Simulation summary

crystal, space group, case, functional, remark, result, measured
La2LuScO6, P3m1, "(11-20) surface, 5.6 Å film", SOGGA, -, electron affinity χ 1.37 eV, -
BeSrSbH (11-20), P3m1, thickness t = 12.6 Å, HISS+SOC, -, calculated Eg (direct) 2.221 eV, -
6R-TaSe2, R3m, "Y on the Ta site (YTa) (site 1 of 2), substituted fraction x = 1/8", r²SCAN+rVV10, -, lattice parameter a 3.542 Å; unit-cell parameter c 37.81 Å; ⟨d⟩ from the doped site to its 6 NNs 2.724 Å; per-atom volume change ΔV/V0 3.685 %, -
In4ZnCa, -, "(110)-oriented slab, ~13 Å thick, indexed on the ordered crystal's axes, outermost Ca replaced by Mg", HSE06 hybrid DFT, -, DOS within ~0.2 eV of EF 0.306 states/eV per atom, -
CuAg3 (100), P4/nmm, thickness t = 5.7 Å, MACE-MPA-0 (machine-learned potential), -, γ_surf 0.89 J/m^2, -
Zn3GeTe2F6, C2, "neutral F vacancy (site 3 of 3), 36-atom cell", r2SCAN meta-GGA, -, net spin magnetic moment per cell 1 Bohr magnetons; maximum spin magnetic moment on a single atom 0.180 Bohr magnetons, -
ordered W0.5Mo0.5S1.25Te0.75, P3m1, "neutral Te vacancy (VTe) (site 1 of 3), relative to the pure elements, supercell of 48 atoms", rVV10, -, E_form 1.58 eV, -
NbSn3S8, P2/m, "sheet, 1 layer", HSE06+D3(BJ), "doubtful: the cells may differ in a second way, such as a distortion that only some of them made, so their differences needn't come from the stated change", DOS within ~0.2 eV of EF 0.131 states/eV per atom, -
Ti2Rh3Cu, -, "(10-10) film, about 7 Å thick ({211} on the underlying cubic axes), with Ag for the outermost Cu", BEEF-vdW, -, DOS within ~0.2 eV of EF 0.859 states/eV per atom, -
AlGeP (11-20), P3m1, thickness t = 7.8 Å, TM, -, ionisation energy 5.13 eV, -
Ga2Co3Fe (110), P4/mmm, thickness t = 8.0 Å, HSE06 hybrid DFT, -, DOS within ~0.2 eV of EF 0.218 states/eV per atom; spin polarization ratio near the Fermi energy 18.92 %; maximum spin magnetic moment on a single atom 3.357 Bohr magnetons, -
BeO, P63/m, -, PBEsol+D3(BJ), -, calculated width of the largest electronic gap close to EF 6.476 eV; calculated E_LUMO − E_HOMO 6.476 eV, BeO (P63mc): band gap = 10.6 eV
ordered Ta2.5Nb0.5Rh, P-4m2, -, HSE06 hybrid DFT, -, DOS within ~0.4 eV of EF 0.453 states/eV per atom, -
La2Sc, Immm, -, DFT (PBEsol), -, average volume per atom 30.1 A^3/atom, -
Ga2Nb2Hf, P4/mbm, -, vdW-DF-C09, doubtful: it includes the strain energy of another functional's geometry, ΔEf -0.41 eV/atom, -
SnInTe, R-3m, "nanosheet, layer count 2", DFT-LDA, doubtful: the gap is so narrow that the bands may be crossed or inverted, calculated energy band gap 0.05 eV, -